## orthorhombic cesium vanadium oxide (Cs3VO4) in Imm2
HSE06 hybrid DFT results
remark: doubtful
hole effective mass (harmonic mean over directions): 3.980 m₀

## orthorhombic Pb2GeSeTe2 in Imm2
PET-OMat-S (machine-learned potential) results
remark: without LO-TO splitting
ω_max(Γ): 142 cm-1